Calculated properties

Formula; Symmetry; Case; Theory; Remark; Result; lab value
Hf3TiRh2; P4mm; -0.75% biaxial strain in the (001) plane; r²SCAN; -; "near-Fermi-level density of states (DOS, window half-width ≈ 0.2 eV) 0.624 states/eV per atom; ΔE vs. the undeformed cell 1.246 meV/atom; half-trace of the in-plane stress tensor (compression negative) -1.572 GPa"; -
CuAu-ordered AlCuSe2; -; [110] axis strained uniaxially by -0.8%; GW (G0W0 from HSE06); -; calculated minimum direct band gap 2.363 eV; unstrained AlCuSe2 (I-42d): band gap = 2.6 eV
HfLuN; P-6m2; -; r²SCAN; -; ΔE_f -1.25 eV per atom; -
Ag2CaIn; Fm-3m; -; TM; -; near-Fermi-level density of states (DOS, window half-width ≈ 0.2 eV) 0.431 states/eV per atom; -
Ge2O7ScY; C2; -2.4% (001) biaxial strain; MACE-MPA-0 (machine-learned potential); without LO-TO splitting; ω_max(Γ) 856 cm⁻¹; -
ZrHf2B6; P6/mmm; -; PET-OMat-S (machine-learned potential); -; ΔE_f -1.00 eV per atom; -
Mg2Cd3ZnTe6; P-4m2; -; PET-MAD-S 1.6 (machine-learned potential); -; V/N 33.5 A^3/atom; -
S5SeSn2W; P3m1; -; optB88-vdW; -; near-Fermi-level density of states (DOS, window half-width ≈ 0.2 eV) 0.233 states/eV per atom; -
α-Mg3Sb2; -; [0001] axis strained uniaxially by +1%; HSE; -; calculated minimum direct band gap 1.769 eV; -
AlNi; Pmmn; -; GGA-PBEsol; -; "ρ_calc 5.835 g/cm3; nearest-neighbor distance averaged over all atoms 2.442 angstrom; unit cell dimension a 2.698 angstrom; unit-cell parameter b 3.589 angstrom; cell length c 5.036 angstrom; avg. NN distance at the Al site (6 neighbors) 2.468 angstrom"; AlNi (Pm-3m): density = 5.86 g/cm³
GeLaTa; P4/nmm; cell parameters taken from LaZrGe; HSE; -; near-Fermi-level density of states (DOS, window half-width ≈ 0.2 eV) 0.670 states/eV per atom; -
GeO3Zn; Amm2; -; r²SCAN; -; ΔE_f -1.68 eV per atom; -